First-principles data

rMS-RPBEl run on LuCoPO [P4/nmm], +1.5% biaxial strain in the (001) plane, other dimensions held finished: net magnetization = 0.1 μB/atom
HSE run on rhombohedral AlCl6Ru [R-3m], +2% uniaxial strain along [0001] (remark: not the ground state) finished: net magnetization = 0.0 μB/atom
HISS run on hexagonal CrNi5 [P-62m] finished: net magnetization = 1.4 μB/atom
WC run on Ti3Mo2Co [P4/mmm] finished: net magnetization = 0.0 μB/atom
PBEsol+SOC run on cubic AuHfMnRh [F-43m] finished: net magnetization = 1.1 μB/atom
r²SCAN run on MgNiO2 [Pmmm], -1.5% uniaxial strain along [001] finished: net magnetization = 0.0 μB/atom
PBEsol+U run on monoclinic Cu2NiO4Pb [P2/m], on the lattice of Cu2NiSnO4 finished: net magnetization = 0.2 μB/atom
HSE run on Na2MnSnS4 [I-4] (remark: doubtful: it relaxed to a cell whose proportions differ from the given one's by over 8%) finished: net magnetization = 0.0 μB/atom
HSE run on orthorhombic Cu5V [Cmmm] (remark: not the ground state; doubtful: the cell isn't fully relaxed) finished: net magnetization = 0.5 μB/atom
PBEsol+SOC run on monoclinic Gd3Na2RbS6 [C2/m] finished: net magnetization = 1.7 μB/atom
GGA-PBEsol run on tetragonal Al4CoMn [P4/mmm] finished: net magnetization = 0.2 μB/atom
r²SCAN run on MgCrF6 [R-3] finished: net magnetization = 0.2 μB/atom
vdW-DF2 run on orthorhombic AsF6O2Pt [Cmmm] finished: net magnetization = 0.1 μB/atom
MS2 run on rhombohedral CSiSnTi [R3m] finished: net magnetization = 0.4 μB/atom
MVS run on ZrMoS2Te2 [P-6m2] finished: net magnetization = 0.0 μB/atom
r²SCAN run on monoclinic CdMgO4V [Cm] finished: net magnetization = 0.1 μB/atom